Calculations on Na3LaAc2Te6 in C2/m with rev-vdW-DF2 (remark: doubtful: it includes the strain energy of another functional's geometry) yield an energy of mixing from NaAcTe2 and NaLaTe2 in the R-3m structure of 1.694 meV/atom.